## Ge2Te3 (No. 164), (01-12) facet
r2SCAN+rVV10 results
surface energy per unit area: 0.36 J m⁻²

## La3GaGe3 (Imm2), (001) surface
r²SCAN results
surface energy per unit area: 0.67 J m⁻²

## Sr2RuTaO6 (strontium ruthenium tantalum oxide) (No. 14)
r²SCAN results
net magnetic moment μ: 0.10 μ_B/atom

## orthorhombic Y2TiO5 (No. 62)
r²SCAN results
modulus of rigidity (G): 72 GPa
modulus of elasticity: 185 GPa